First-principles data

amorphous In-Ga-Zn oxide (In:Ga:Zn = 3:1:2), In atom (bonded to 6 O at 2.08 to 2.36 Å), defect-free, quenched sample 7
functional: r2SCAN with semicore states
remark: such values missed their lab check, which had only other elements; a learned potential made the glass; the sign means little, as η is near 1
C_Q(¹¹⁵In): 308 MHz

amorphous In-Zn oxide (In:Zn = 5:1), In atom (bonded to 6 O; 3.01 Å from the defect) at an O vacancy holding two H (charge +2; as one H on metal and a hydroxyl; the missing O was bonded to 4 In and 1 Zn; nearest metals Zn at 2.0 Å, In at 2.3 Å, In at 2.6 Å, In at 2.7 Å and In at 2.8 Å)
functional: LAK on r2SCAN geometries
remark: such values missed their lab check, which had only other elements; a learned potential made the glass
C_Q(¹¹⁵In): 186 MHz

In-Ga-Zn oxide (amorphous, 2:1:1 metal atomic ratio), In atom (bonded to 6 O; 3.68 Å from the defect) at interstitial H (charge +1; as a hydroxyl; nearest metals Zn at 2.5 Å, In at 2.5 Å, In at 2.6 Å, Ga at 2.7 Å and In at 3.1 Å)
functional: LAK on r2SCAN geometries
remark: such values missed their lab check, which had only other elements; a learned potential made the glass
C_Q(¹¹⁵In): 294 MHz

InGaZnO₄ (amorphous, low density, 4.75 g/cm³), In atom (bonded to 5 O; 3.52 Å from the defect) at an O vacancy (charge 0; the missing O was bonded to 2 In and 1 Ga; nearest metals In at 1.5 Å, Ga at 1.9 Å, Zn at 3.0 Å, In at 3.1 Å and Ga at 3.4 Å)
functional: HSE06 on r2SCAN geometries
remark: such values missed their lab check, which had only other elements; a learned potential made the glass; includes a lasting rearrangement of the glass
C_Q(¹¹⁵In): -271 MHz

indium zinc oxide (amorphous, 1 In per 2 Zn), In atom (bonded to 6 O; 2.66 Å from the defect) at interstitial H (charge +1; as a hydroxyl; nearest metals Zn at 2.5 Å, In at 2.5 Å, In at 2.7 Å, In at 2.7 Å and In at 2.8 Å)
functional: LAK on r2SCAN geometries
remark: such values missed their lab check, which had only other elements; a learned potential made the glass
C_Q(¹¹⁵In): -114 MHz

amorphous form of In₂O₃, In atom (bonded to 5 O; 3.51 Å from the defect) at an O vacancy holding one H (charge +1; as H on metal; the missing O was bonded to 4 In; nearest metals In at 2.0 Å, In at 2.1 Å, In at 2.4 Å, In at 2.4 Å and In at 3.7 Å)
functional: HSE06 on r2SCAN geometries
remark: such values missed their lab check, which had only other elements; a learned potential made the glass
C_Q(¹¹⁵In): 284 MHz

indium zinc oxide (amorphous, 1 In per 3 Zn), In atom (with a share of the trapped electrons; neighbours O at 2.11, 2.21, 2.30 and 2.38 Å; nearest metal Zn at 2.86 Å; 1.42 Å from the defect) at an O vacancy holding one H (charge -1; as H on metal; the missing O was bonded to 1 In and 3 Zn; nearest metals In at 1.4 Å, Zn at 1.8 Å, Zn at 2.1 Å, Zn at 2.7 Å and Zn at 3.3 Å)
functional: HSE06 on r2SCAN geometries
remark: such values missed their lab check, which had only other elements; a learned potential made the glass; it may ionize in a larger cell; metals trap two of the electrons, and in HSE06 such forms are almost never as stable as charge +1
C_Q(¹¹⁵In): 180 MHz
electric field gradient asymmetry parameter: 0.40

In-Ga-Zn oxide (amorphous, 2:2:1 metal atomic ratio), In atom (bonded to 6 O at 2.05 to 2.60 Å), defect-free, quenched sample 3
functional: r2SCAN with semicore states
remark: such values missed their lab check, which had only other elements; a learned potential made the glass
C_Q(¹¹⁵In): -286 MHz

In-Ga-Zn oxide (amorphous, 2:1:2 metal atomic ratio), In atom (bonded to 5 O; 3.50 Å from the defect) at an O vacancy holding one H (charge -1; as H on metal; the missing O was bonded to 2 In, 1 Ga and 1 Zn; nearest metals Zn at 1.9 Å, In at 2.0 Å, In at 2.5 Å, Ga at 2.6 Å and Zn at 3.2 Å)
functional: LAK on r2SCAN geometries
remark: such values missed their lab check, which had only other elements; a learned potential made the glass; metals trap two of the electrons, and in HSE06 such forms are almost never as stable as charge +1
C_Q(¹¹⁵In): 255 MHz

In-Ga-Zn oxide (amorphous, 10:1:1 metal atomic ratio), In atom (bonded to 6 O at 2.14 to 2.36 Å), defect-free, quenched sample 2
functional: r2SCAN with semicore states
remark: such values missed their lab check, which had only other elements; a learned potential made the glass
C_Q(¹¹⁵In): 200 MHz

amorphous In-Ga-Zn oxide (In:Ga:Zn = 1:1:4), In atom (bonded to 6 O; to 5 O without the defect; 2.79 Å from the defect) at interstitial H (charge -1; as a hydroxyl; nearest metals Zn at 2.3 Å, In at 2.6 Å, Ga at 2.7 Å, In at 2.8 Å and Ga at 2.8 Å)
functional: DFT-r2SCAN
remark: such values missed their lab check, which had only other elements; a learned potential made the glass; it may ionize in a larger cell; metals trap two of the electrons, and in HSE06 such forms are almost never as stable as charge +1
C_Q(¹¹⁵In): -291 MHz
electric field gradient asymmetry parameter: 0.71

In-Ga-Zn oxide (amorphous, 1:3:2 metal atomic ratio), In atom (bonded to 6 O; 2.90 Å from the defect) at interstitial H (charge -1; as a hydroxyl; nearest metals Ga at 2.4 Å, Zn at 2.6 Å, In at 2.9 Å, Zn at 3.0 Å and Zn at 3.0 Å)
functional: HSE06 on r2SCAN geometries
remark: such values missed their lab check, which had only other elements; a learned potential made the glass; metals trap two of the electrons, and in HSE06 such forms are almost never as stable as charge +1; includes a lasting rearrangement of the glass
C_Q(¹¹⁵In): 342 MHz